{"formula": "La₂MnFeSi₄", "sg": "Amm2", "xc": "r2SCAN", "net magnetic moment μ [μB/atom]": 0.00}
{"formula": "Li₄CuNi₃O₈", "sg": "C2/m", "xc": "r2SCAN+U", "net magnetic moment μ [μB/atom]": 0.06}
{"formula": "TlPdCl₃", "sg": "Pm3̄m", "xc": "r2SCAN", "net magnetic moment μ [μB/atom]": 0.00}
{"formula": "EuBN₂", "sg": "R3̄c", "xc": "r2SCAN", "net magnetic moment μ [μB/atom]": 1.50}
{"formula": "Cs₂Pa₃OsO₁₂", "sg": "R3̄m", "xc": "r2SCAN", "net magnetic moment μ [μB/atom]": 0.06}
{"formula": "CaRu₂O₆", "sg": "Pnma", "xc": "r2SCAN", "net magnetic moment μ [μB/atom]": 0.00}
{"formula": "FeRu₂(CO)₆Cl₆·8H₂O", "sg": "P1̄", "xc": "r2SCAN+U+rVV10", "net magnetic moment μ [μB/atom]": 0.09}
{"formula": "AgCuF₄", "sg": "P2₁/c", "xc": "r2SCAN", "net magnetic moment μ [μB/atom]": 0.00}
{"formula": "Ni2PdPt2", "sg": "C2/m", "xc": "r2SCAN", "net magnetic moment μ [μB/atom]": 0.58}
{"formula": "Fe₄As₃", "sg": "C2/m", "xc": "r2SCAN", "net magnetic moment μ [μB/atom]": 0.00}
{"formula": "Fe₄AlGe", "sg": "Pmc2₁", "xc": "r2SCAN", "net magnetic moment μ [μB/atom]": 1.62}
{"formula": "FrMo₃O₈", "sg": "P3̄m1", "xc": "r2SCAN+U", "net magnetic moment μ [μB/atom]": 0.00}
{"formula": "Mn₃FeCr₈O₁₆", "sg": "Cm", "xc": "r2SCAN+U", "net magnetic moment μ [μB/atom]": 0.18}
{"formula": "CrRhAl₂", "sg": "Fm3̄m", "xc": "r2SCAN", "net magnetic moment μ [μB/atom]": 0.81}
{"formula": "Mn₂RhS₆", "sg": "C2/m", "xc": "r2SCAN+rVV10", "net magnetic moment μ [μB/atom]": 0.58}
{"formula": "K₃NpBr₆", "sg": "P2₁/c", "xc": "r2SCAN+rVV10", "net magnetic moment μ [μB/atom]": 0.40}